Formula  Space group  Case  experiment  Method  Result
face-centered cubic Rh  -  -  bulk modulus = 270.5 GPa (fcc)  GGA-PBE  bulk modulus 259 GPa
Pr2MgSnO6  P4/mmm  at 5 GPa  -  GGA-PBEsol  magnetic moment 0.4 μB per atom
CaIn$_2$SbP  P6$_3$mc  -  -  SevenNet-0 (machine-learned potential)  elastic constant C44 11.60 GPa
MgCdAl$_4$O$_8$  F$\bar{4}$3m  -  -  HSE06  calculated smallest direct gap 5.336 eV